We ran HSE06 on the (110) surface of Sc2HfIn [P4/mmm] (4.6 Å film) and found that its calculated band gap is 0.00 eV. When the (100) surface of Zn2InAl2 [I4/mmm] (7.9 Å film) is calculated with PBEsol, the calculated band gap is 0.00 eV.